DFT results

| formula | case | method | remark | result |
|---|---|---|---|---|
| amorphous SiO2 with 4.1 OH/nm² | reaction O-H* + CoCp2 → O-Co(C5H5)* + CpH (CoCp2 = bis(cyclopentadienyl)cobalt) at a full inhibitor layer of acetic acid (bound by AcOH + OH* → C2H3O2* + H2O; 3.4 per nm²), less one molecule per cell,, 1.45 nm² of surface per supercell | HSE06-D3(BJ)//r2SCAN+rVV10 | not checked against measurements; one patch of a glass that a learned potential made; the slab has a lower form | transition-state energy (relative to the separated reactants) 0.94 eV; activation barrier (from the adsorbed state) 1.61 eV; shift of the transition-state energy by the inhibitor (inhibited less uninhibited surface, each at its best site) 0.80 eV; reaction energy (from the separated reactants to the adsorbed products) 0.10 eV |
| bare Ru(0001) surface | reaction RuO4 → RuO4* (between the inhibitors) at a full inhibitor layer of butanethiol (bound by BuSH → C4H9S* + ½ H2; 5.7 per nm²), 1.57 nm² of surface per supercell | r2SCAN+rVV10 | not checked against measurements; the inhibitors move aside, over an unknown barrier; the top may be a constrained point on the way into the layer | transition-state energy (relative to the separated reactants) 0.16 eV |